With a mean-field microkinetic model on rev-vdW-DF2 (worse than guessing on published processes), we obtain for TiSi₂ growth on the Si-terminated (111) surface of C54-phase TiSi₂ by thermal ALD (Ti(C₆H₆)₂ first, SiH₃N(CH₃)₂ second) (doses: 10 Pa for 2 s then 100 Pa for 10 s, with 5 s purges) (remark: this model missed its lab check; the model has no sink for the precursor's carbon, so any that stays limits growth; saturation is unsure, as dense layers rebuild the surface; no growth of TiSi2, with solid SiC favoured; that may be false, as this functional puts deposition too far uphill; not yet steady) a net growth per cycle (GPC) of Si at 200 °C of 0.0057 atoms/nm² and a net growth per cycle (GPC) of Ti at 200 °C of 0.00 atoms/nm². With a mean-field microkinetic model on RPBE//rev-vdW-DF2 (worse than guessing on published processes), we obtain for the thermal ALD cycle WF₆ → purge → SiH₃Cl → purge for WSi₂ on Si-terminated WSi₂(112) of the tetragonal phase (doses: 10 Pa for 2 s then 100 Pa for 10 s, with 5 s purges) (remark: this model missed its lab check; some by-products' volatility is assumed; saturation is unsure, as dense layers rebuild the surface; no growth of WSi2; that may be false, as this functional puts deposition too far uphill) a net growth per cycle (GPC) of Si at 200 °C of 0.00 atoms/nm², a net growth per cycle (GPC) of W at 200 °C of 0.00 atoms/nm², a net growth per cycle (GPC) of Si at 400 °C of 0.00 atoms/nm² and a net growth per cycle (GPC) of W at 400 °C of 0.092 atoms/nm². With a mean-field microkinetic model on optB88-vdW//rev-vdW-DF2 (worse than guessing on published processes), we obtain for TaSi₂ deposited by thermal ALD on Si-terminated TaSi₂(10-12) with sequential exposures to CpTa(CO)4 and then Si₃H₈ (doses: 10 Pa for 2 s then 100 Pa for 10 s, with 5 s purges) (remark: this model missed its lab check; the model has no sink for the precursor's carbon, so any that stays limits growth; saturation is unsure, as dense layers rebuild the surface; no growth of TaSi2, with solid SiC favoured; that may be false, as this functional puts deposition too far uphill) a net growth per cycle (GPC) of Si at 400 °C of 0.00 atoms/nm² and a net growth per cycle (GPC) of Ta at 400 °C of 0.00 atoms/nm². Calculations on thermal ALD of TiSi on Si-terminated TiSi(210) (axes b < c < a) from TiI4, then SiH2I2 (doses: 10 Pa for 2 s then 100 Pa for 10 s, with 5 s purges) with a mean-field microkinetic model on optB88-vdW//rev-vdW-DF2 (worse than guessing on published processes) (remark: this model missed its lab check; some by-products' volatility is assumed; no growth of TiSi; that may be false, as this functional puts deposition too far uphill) yield a net growth per cycle (GPC) of Si at 100 °C of 0.00 atoms/nm², a net growth per cycle (GPC) of Ti at 100 °C of 0.00 atoms/nm², a net growth per cycle (GPC) of Si at 200 °C of 0.00 atoms/nm², a net growth per cycle (GPC) of Ti at 200 °C of 0.00 atoms/nm², a net growth per cycle (GPC) of Si at 300 °C of 0.00 atoms/nm² and a net growth per cycle (GPC) of Ti at 300 °C of 0.00 atoms/nm².